DFT results

- Ca$_{3}$Mg$_{3}$O$_{12}$Te$_{2}$ (Ia$\bar{3}$d): hybrid DFT (HSE06) HSE06 Raman efficiency of the most intense line above 50 cm⁻¹ 77.0 10⁻⁹ per cm and steradian, HSE06-calculated total Raman efficiency S$_{tot}$ for shifts above 50 cm⁻¹ without LO lines 222.3 10⁻⁹ per cm and steradian, fraction of the total integrated Raman intensity in the strongest peak (HSE06) 35 %, highest zone-centre vibrational wavenumber from HSE06, excluding the LO shift 818 1/cm